Simulation summary

At the DFT (r2SCAN) level, tetragonal U2Pd2In (space group P4/mbm, no. 127) shows a density of states at the Fermi level of 0.97 per eV per atom.

At the DFT (r2SCAN) level, tetragonal CaIr2GeSi (space group I4mm, no. 107) shows a density of states at the Fermi level of 0.25 per eV per atom.

According to DFT (r2SCAN), CaY2Ag3In3 (space group Amm2) has a density of states at the Fermi level of 0.48 per eV per atom.

According to DFT (r2SCAN), cubic HfNiCuAl (space group F-43m, no. 216) has a density of states at the Fermi level of 0.38 per eV per atom.